a-InZnO (In:Zn = 2:1), In atom (bonded to 5 O; 2.66 Å from the defect) at an O vacancy (charge +2; the missing O was bonded to 1 In and 3 Zn; nearest metals Zn at 1.8 Å, Zn at 2.0 Å, In at 2.7 Å, Zn at 2.7 Å and In at 3.3 Å); LAK on r2SCAN geometries (remark: such values missed their lab check, which had only other elements; a learned potential made the glass); quadrupole coupling C_Q of ¹¹⁵In -315 MHz
clean (100)-oriented TiN surface, F atom (bonded to Ti, and to Ti of the surface; one of 4 alike) of intact adsorbed TiF4, coverage 0.86 × 10¹⁴ cm⁻²; r2SCAN ΔSCF on r2SCAN+rVV10 geometries (remark: not checked against measurements); core-level F 1s binding-energy shift (relative to F bonded to Ti in gaseous TiF4, after adding the adsorbate-free surface's work function) -4.82 eV; initial-state part of the F 1s shift (relative to F bonded to Ti in gaseous TiF4, after adding the adsorbate-free surface's work function) -2.21 eV; final-state (screening) part of the F 1s shift (relative to F bonded to Ti in gaseous TiF4, after adding the adsorbate-free surface's work function) -2.61 eV
a-InGaZnO (In:Ga:Zn = 2:3:1), O atom (bonded to 2 In and 1 Ga; 3.28 Å from the defect) at interstitial H (charge +1; as a hydroxyl; nearest metals Ga at 2.5 Å, In at 2.6 Å, Ga at 2.7 Å, In at 2.9 Å and Ga at 2.9 Å); DFT-r2SCAN (remark: not checked against measurements; a learned potential made the glass; without the cell's charged background, about 0.2 eV higher per unit of positive charge; with the core hole its sign may differ); initial-state O 1s binding-energy shift (relative to its element's mean in the defect-free film) -0.28 eV; initial-state O 1s binding-energy shift (relative to the same atom without the defect) 0.11 eV
SiMe3Cl adsorbed on bare Re(0001), coverage 0.95 per nm², intact; r2SCAN+rVV10 (remark: at best metastable, as a reacted form is lower in r2SCAN+rVV10); net Bader charge on the adsorbate -0.01 e; work function change on adsorption -1.24 eV